[r2SCAN] Y₄C₅(110) surface (Pbam, orthorhombic): work function Φ = 3.55 eV
[phonons at Γ and the response to a field (r²SCAN+rVV10)] HgInAlTe₄ (I4̄, tetragonal), temperature: 600, bands: hse06, carriers: holes, doping: 19: total (electronic + ionic) dielectric constant passed to AMSET = 13.1, effective POP energy = 14 meV
[Boltzmann equation in r²SCAN+rVV10] CsTlAg₂Mn₆Te₈ (Pmc2₁, orthorhombic), temperature: 300 (remark: without scattering by spins): average κ_lat (r2SCAN+vdW, 300 K) = 0.33 W/m-K, lowest directional κL at 300 K (r2SCAN, phonon BTE) = 0.15 W/m-K, max/min LTC anisotropy at 300 K (DFT-r2SCAN + BTE) = 2.95
[r²SCAN+rVV10, from the optical spectrum] In₃Ta₂O₆ (C2/m, monoclinic): ħω_p (Drude) = 5.37 eV
[r²SCAN+rVV10] YAg3Te3 (R-3): calculated energy gap = 1.38 eV
[r²SCAN, for the best-conducting or the mean polarisation] Cu14Zn9Si3 (R3m): lowest plasmon energy ħω_p (highest-conductivity or averaged polarization) = 14.59 eV
[HSE06] ZnCoSe₂ (P4̄m2, tetragonal): calculated minimum direct band gap = 3.18 eV, calculated energy gap including spin-orbit interaction = 3.10 eV
[r2SCAN] LaPt3Se4 (Pm-3n): r2SCAN full-QHA average linear CTE at 300 K = 7.2 ppm/K, degree of cancellation of the positive thermal expansivity contribution by negative-γ phonon modes at T = 300 K (r2SCAN meta-GGA) = 13 %, r2SCAN estimate of the isochoric thermal pressure slope dP_th/dT at high T = 2.28 MPa/K
[r2SCAN] CrBe₇ (Fm3̄m, cubic): mass density = 2.78 g/cm³, cohesive energy per atom = 3.68 eV atom⁻¹, DOS(EF) = 0.216 per eV per atom
[r²SCAN+U] Ba₂CaWO₆ (R3̄, rhombohedral): magnetization M = 0.00 μ_B/atom
[HSE06] Al32O47 (C2): calculated energy gap = 5.33 eV
[r2SCAN] TiO₂ (P2/m, monoclinic): shear modulus = 41 GPa, Young's modulus of elasticity = 108 GPa; vs experiment: TiO2 (rutile, P42/mnm): shear modulus = 112.4 GPa (ultrasonic), Young's modulus = 282 GPa (polycrystal, 298 K)
[r2SCAN] BaLuYTiO₆ (Pc, monoclinic): magnetization M = 0.00 μ_B/atom
[r2SCAN] Li2SrGeS4 (I-42m), (101) surface: surface energy per unit area = 0.60 J/m2
[r2SCAN] BeB₂O₄ (Pna2₁, orthorhombic): r2SCAN phonon thermal conductivity in the a direction at 300 K from Boltzmann transport theory = 81.30 W/m-K, b-axis κl at T = 300 K obtained by solving the BTE with the r²SCAN functional = 135.88 W/m-K, c-axis lattice thermal conductivity at 300 K from the Boltzmann transport equation with r2SCAN = 99.21 W/m-K, r2SCAN BTE mean free path Λ50 at 50% thermal conductivity accumulation at 300 K = 192.3 nm, average LTC at 300 K excluding isotope scattering, from r2SCAN Boltzmann transport calculations = 107.96 W/m-K, four-phonon contribution to the total scattering rate of heat-carrying phonons at 300 K (BTE, r2SCAN) = 1.3 %
[a fit to the RPA's screening (on r²SCAN's bands)] Sr6ZrO8 (Fm-3m): screening parameter μ = 1.36 Å⁻¹